Ba<sub>4</sub>ZrO<sub>6</sub> (space group R-3c) was studied in r2SCAN meta-GGA, where its volume equals 18 Å³/atom.
Within r²SCAN+rVV10 with HSE06 band edges, V<sub>Ga</sub> in CsGaSe<sub>3</sub> (space group P2<sub>1</sub>/c) (remark: further charges may be stable) is found to have an emission width at 300 K (electron capture at charge 0) of 0.48 eV.